First-principles data

Q: What does r²SCAN give for MgAl11 in P6/mmm?
A: The Re(ε) at 633 nm is -56 and the ε_2 at 633 nm is 19.

Q: What does r2SCAN+rVV10 give for Sr2In2Bi2P in C2/m?
A: The Re(ε) at 633 nm is 1.0 and the ε_2 at 633 nm is 12.

Q: What does r²SCAN give for SrPt5Si2 in Immm?
A: The Re(ε) at 633 nm is -3.1 and the ε_2 at 633 nm is 19.

Q: What does r²SCAN give for Ta4CuGe in I422?
A: The Re(ε) at 633 nm is 5.8 and the ε_2 at 633 nm is 19.